Computed values

BaPtIn6 in P4/mmm by r2SCAN meta-GGA -> density ρ 8.00 g/cm^3, ΔE vs. competing phases 18 meV per atom, crystal binding energy relative to isolated atoms 3.29 eV/atom, electronic density of states at the Fermi level N(EF) 0.31 per eV per atom
pyrochlore yttrium pyrogermanate in Fd-3m by r2SCAN+U (remark: without LO-TO splitting) -> highest optical phonon frequency at Γ 753 cm-1